Computed values

r2SCAN meta-GGA predicts that LaClF₂ [Cmcm] has an average Bader charge of La of 2.33 e, an average Bader charge of Cl of -0.74 e and an average Bader charge of F of -0.80 e.

r2SCAN meta-GGA gives LaY₁₁ [P6/mmm] a volume dependence of the magnetic moment, ∂ln m/∂ln V of 1.11 and a B of 36.9 GPa.

r2SCAN+U gives RaCeCl₄ [C2/c] a theoretical band gap of 0.08 eV.

r2SCAN meta-GGA predicts that BiSc₈S₄ [I4/m] has a hyperbolic window width of 0.00 eV and a ⟨ε_2^inter⟩ (800–2500 nm) of 36.